Calculated properties

We ran TPSS on InGaTeSe in P2/m (remark: doubtful: it includes the strain energy of another functional's geometry) and found that its E_mix (ref. InGaTe₂ and InGaSe₂, both P2/m) is 29.49 meV/atom.
We ran TPSS on In₃Ga₃TeSe₅ in Pm (remark: doubtful: it includes the strain energy of another functional's geometry) and found that its E_mix (ref. InGaTe₂ and InGaSe₂, both P2/m) is 11.14 meV/atom.